compound	theory	formation energy [eV per atom]	experiment
α-Ta2C	HSE06	-0.77	formation enthalpy = -47.2 kcal/mol (298 K)
Ca3Al2Si3O12 garnet	r2SCAN+D3	-3.37	formation enthalpy = -6636.5 kJ/mol, or -3.4391 eV/atom (grossular, 298 K, derived from experimental results)